Formula  System  Functional  Remark  Adsorption energy, negative when adsorption is favourable [eV]
EtI adsorbed on α-cristobalite SiO2(101) with 2.4 OSiMe3 and 2.4 OH per nm²  coverage 0.61 per nm², intact  ωB97M-V//r²SCAN+rVV10  not checked against measurements; one of several forms of this termination  -0.49